Calculations on monoclinic AuAgLa4Si4 in Cm, No. 8 with PET-OMAD-S (machine-learned potential) yield a V/N of 23.0 Å³/atom.

With r2SCAN, we obtain for rhombohedral BiAlO3 in R3c a formation enthalpy of -2.32 eV/atom.

Calculations on spinel Ge2SiN4 ((001) biaxial strain, ε = -2.25%) with PBEsol yield a strain energy per atom of 15.54 meV/atom and a mean in-plane stress σ_∥ (positive = tensile) of -12.02 GPa.

Calculations on tetragonal InNi2Pd in I-4m2, No. 119 with SevenNet-l3i5 (machine-learned potential) yield a K_0 of 139 GPa.

With r2SCAN, we obtain for zinc-blende BeS in F-43m (-2% biaxial strain in the (001) plane) a harmonic average of the effective mass of holes over crystal directions of 0.467 m_0, a strain energy per atom of 6.846 meV/atom and a mean in-plane stress σ_∥ (positive = tensile) of -3.815 GPa.

With PBEsol, we obtain for rhombohedral Pd8PtLi3 in R-3m, No. 166 a single-crystal elastic constant C33 of 254.0 GPa, a single-crystal elastic constant C44 of 25.63 GPa, a polycrystalline Poisson's ratio ν (Hill average) of 0.346, a v_L (polycrystal) of 4.512 km/s, a transverse elastic wave velocity in the polycrystal of 2.190 km/s and an elastic Debye temperature θ_D of 287.9 K.

With SevenNet-l3i5 (machine-learned potential), we obtain for NaReF6 in R-3m (remark: without LO-TO splitting) a maximum zone-center phonon frequency (no LO-TO splitting) of 638 1/cm.

With HSE06, we obtain for 6H-ZnS (+1.5% strain applied along the [11-20] axis) a mean transverse strain ε_trans of -0.444 %.

Calculations on CrAl3 in I4/mmm (+2% uniaxial strain along [001], other dimensions held) with HSE06 (remark: not the ground state) yield a DOS near E_F (about ±0.2 eV) of 0.236 states/eV per atom, a DOS spin polarization near E_F of -24.35 % and a max. atomic spin moment m_s of 3.179 Bohr magnetons.

With r²SCAN+D4, we obtain for orthorhombic In5La4S13 in Pbam, No. 55 a DOS near E_F (about ±0.4 eV) of 0.150 states/eV per atom.

With r2SCAN, we obtain for rhombohedral Ga2ZnAsPO7 in R3, No. 146 (remark: doubtful) a harmonic average of the effective mass of holes over crystal directions of 5.804 m_0.

Calculations on TeAs2 in P-3m1 (+0.75% uniaxial strain along [1-100]) with SCAN+rVV10 yield a V/N of 24.2 Å³/atom.

With HSE06, we obtain for tetragonal Mo5NbTiTa in I4mm, No. 107 a formation enthalpy of -0.12 eV/atom.

Calculations on rhombohedral H6SeSBr2 in R3m, No. 160 ((0001) biaxial strain, ε = +1%) with r²SCAN+D3(BJ) (remark: doubtful: it relaxed to a cell whose proportions differ from the given one's by over 8%) yield a harmonic average of the effective mass of holes over crystal directions of 0.862 m_0, a strain energy per atom of 0.306 meV/atom and a mean in-plane stress σ_∥ (positive = tensile) of 0.348 GPa.

Calculations on triclinic NbI5 in P-1, No. 2 with r²SCAN+D3(BJ) yield a longest Nb–X distance (X = first-shell neighbor) of 2.950 Å.

Calculations on H8NC3Cl in P21/c (+1.2% uniaxial strain along [010]) with HSE06 yield a computed direct band gap of 7.120 eV and a harmonic average of the effective mass of holes over crystal directions of 3.227 m_0.